| Formula | Symmetry | System | Theory | Remark | Result |
|---|---|---|---|---|---|
| Pd | Fm-3m | He interstitial, another low-energy configuration, He with 4 neighboring Pd, 1.61 Å from the closest Pd site of the perfect crystal | r²SCAN | run without spin, though r2SCAN would give the crystal moments | QTAIM atomic charge q(He) -0.07 e; volume of the He atom's Bader basin 3.6 Å3 |
| amorphous As2Se3 | - | one He atom, at one cell's bottleneck, centred 1.68 Å from the nearest atom of the undisturbed glass, closest contact He to As 2.70 Å, at the transition state | r2SCAN+rVV10 | a learned potential made the glass; a lower path may be missing | Bader topological charge of He -0.04 e; maximum displacement d_max of any glass atom 1.05 Å; strain energy of the glass network 0.30 eV |
| MgAl2O4 in the amorphous state | - | one He atom, most favorable site in one cell, center to nearest glass atom 2.67 Å before insertion, shortest contact after insertion 2.69 Å for He–O, no thermal motion | r2SCAN+rVV10 | a learned potential made the glass | Bader topological charge of He -0.02 e; maximum displacement d_max of any glass atom 0.03 Å; strain energy of the glass network 0.00 eV |
| Al3Ru2 | I4/mmm | He bound to the Al vacancy, most stable of the nonequivalent Al vacancy sites, He with 9 Al and 5 Ru neighbors | r²SCAN | - | QTAIM atomic charge q(He) -0.12 e; volume of the He atom's Bader basin 5.3 Å3 |
| Ta3N5 in the amorphous state | - | one He atom, at one cell's bottleneck, in a ring of 4 Ta and 4 N atoms, centred 1.84 Å from the nearest atom of the undisturbed glass, closest contact He to N 2.04 Å, at the transition state | r2SCAN+rVV10 | a learned potential made the glass; bonds of the glass change | Bader topological charge of He -0.07 e; maximum displacement d_max of any glass atom 0.63 Å; strain energy of the glass network 0.29 eV |
| Au | Fm-3m | interstitial He at the intrinsic stacking fault on (111) | r2SCAN (VASP) | - | helium Bader net charge at the most energetically favourable site within the fault -0.1 e; d_min(He–Au) at the minimum-energy site in the fault 2.162 Å; Bader charge of He far from the fault -0.1 e; d_min(He–Au) far from the fault 2.329 Å; ΔV_rel at a site remote from the fault plane 15.2 Å3 |
| GeSe in the amorphous state | - | one He atom, most favorable site in one cell, center to nearest glass atom 2.75 Å before insertion, shortest contact after insertion 2.82 Å for He–Se, no thermal motion | r2SCAN+rVV10 | a learned potential made the glass | Bader topological charge of He -0.04 e; maximum displacement d_max of any glass atom 0.10 Å; strain energy of the glass network 0.02 eV |
| Ni2Si | Pnma | He interstitial, most favorable site, He coordination: 2 Ni, host Ni off-lattice | r²SCAN | - | QTAIM atomic charge q(He) -0.10 e; volume of the He atom's Bader basin 3.6 Å3 |